OOH adsorbed on Rh(111) with a precoverage of 3.0 PF$_{3}$ nm⁻² (1.01 nm² cell) was studied in optB88-vdW//rev-vdW-DF2 (remark: the same calculation in rev-vdW-DF2 missed its lab check on clean surfaces; an adsorbed state may be short-lived; a bond is so stretched that an adsorbate may be little more than its pieces; includes a transfer of charge that depends on the cell, and is probably overstated), where its change in adsorption energy from the clean surface (positive if weaker) equals -0.04 eV.
Within harmonic transition-state theory on RPBE//rev-vdW-DF2, the reaction Ru(chd)(CO)2* → Ru(CO)2* + chd* on Al/Ru-terminated RuAl(110) (chd: 1,3-cyclohexadiene) (remark: DFT didn't follow the whole path) is found to have a log10 of the forward rate constant in s⁻¹ (200 °C) of 1.1, a log10 of the forward rate constant in s⁻¹ (300 °C) of 3.3, a log10 of the forward rate constant in s⁻¹ (400 °C) of 4.8 and a log10 of the backward rate constant in s⁻¹ (300 °C, per site at unit coverages) of 6.4.
Within rev-vdW-DF2, the band of the Si-O stretch of O bonded to Hf and Si (the higher in wavenumber of 2 such; one mode per cell) at the reacting site after the step (O)2Hf(NEtMe)2* + H2O → (O)2Hf(NEtMe)(OH)* + HNEtMe (earlier: Hf(NEtMe)4 binds at O-H and loses NEtMe as HNEtMe, then the grafted group loses NEtMe as HNEtMe to another O-H) on amorphous SiO$_{2}$ surface with 4.1 OH groups per nm² (1.5 nm² cell) (remark: one small patch, and a learned potential made the glass; the product may have lower forms) is found to have a mean length of the stretching bonds of 1.616 Å.
The band of the rock of CH3 bonded to N (the highest in wavenumber of 3 such; one mode per cell) at the reacting site before the step NMe2* → MeN=CH2* + H* (earlier: NMe2 is adsorbed alone) on bare (0001)-oriented Ru (1.0 nm² cell) was studied in PBEsol (remark: such values missed their lab check in r2SCAN+rVV10), where its harmonic wavenumber equals 1159 cm-1.
Within HSE06+D3(BJ)//r2SCAN+rVV10, a lone Ag adatom on biaxially stretched single-layer WS$_{2}$ (3% tensile strain) (remark: the same calculation in r2SCAN+rVV10 missed its lab check on metal adatoms) is found to have an adsorption energy from the free atom (negative if bound) of -0.716 eV.
Within r2SCAN+rVV10, tetragonal (P42/nmc) ZrO2 with Zn on 6.25% of the cation sites and Mo on 6.25% of the cation sites (stress-free, one quasi-random Zr28Zn2Mo2O64 cell) (remark: this method missed its lab check; the tetragonal cell is distorted, and is tetragonal only on average) is found to have an energy relative to the polar Pca21 phase of -4.4 meV per formula unit.
CH$_{3}$CCH(a) → CH$_{2}$CCH(a) + H(a) on the Al-terminated (10$\bar{1}$1) face of Ni$_{2}$Al$_{3}$ was studied in r2SCAN+rVV10//rev-vdW-DF2 (remark: the same calculation in rev-vdW-DF2 missed its lab check), where its activation barrier from the adsorbed reactant equals 1.10 eV and its energy of the transition state relative to the gas-phase reactant equals -1.70 eV.
Within r2SCAN on HSE06 geometries, W on Zr's site in monoclinic ZrO2 (space group P21/c) (charge 0, spin 1, about C1 symmetry, nucleus: O with 3 Zr at 2.17 to 2.28 Å and 1 W at 2.20 Å, 2.2 Å from the atom with the most spin) is found to have a quadrupole coupling eQVzz/h of ¹⁷O of -1.66 MHz and a net spin on the atom (in its Voronoi cell) of 0.039 electrons.
The reaction Si-O + CH3OH → Si-OCH3 + H-O of one molecule with one Si-O bond in Si$_{2}$N$_{2}$O (amorphous) (at one 1.61 Å bond picked as typical, with the attacked Si bonded to 3 O and 1 N, and the leaving O to 2 Si at an angle of 114° to the bond) was studied in transition-state theory on r2SCAN+rVV10 (remark: not checked against measurements; a learned potential made the glass; may be several orders of magnitude too high; the attacked bond doesn't fully break; no tunnelling or back reaction), where its log10 of the rate constant in s⁻¹ (once the molecule is beside the bond, 25 °C) equals -21.0 and its log10 of the rate per bond in s⁻¹ (in equilibrium with the gas at 1 bar, 25 °C) equals -58.6.
substitutional Bi on the Ni site in amorphous Ni$_{60}$Nb$_{40}$ (mean over sites) was studied in RPBE on r2SCAN geometries (remark: the same calculation in r2SCAN missed its lab check; a learned potential made the glass; only 1 site gave a value; sites were chosen for an easy hop of the host's atom), where its activation energy of the vacancy hop relative to Ni's own (barrier difference less binding) equals -0.58 eV.
Within r2SCAN, B$_{\mathrm{i}}$ diffusion in cubic CoSi (space group No. 198) (remark: not checked against measurements) is found to have a migration barrier for diffusion in three dimensions (without zero-point energy) of 1.62 eV and a migration barrier for diffusion in three dimensions (with zero-point energy) of 1.59 eV.
A metal with a share of the trapped electrons at interstitial H (charge -1; with two electrons trapped on metals) in amorphous In-Ga-Zn-O (In:Ga:Zn = 2:1:2) was studied in HSE06 on r2SCAN geometries (remark: such values missed their lab check, which had only other elements; a learned potential made the glass; most sites may ionize in a larger cell; some sites aren't minima in HSE06; most sites include a lasting rearrangement of the glass; most sites are probably less stable than at charge +1), where its size of the quadrupole coupling C_Q of ¹¹⁵In (mean over the 9 sites where it's bonded to 5 O) equals 262 MHz.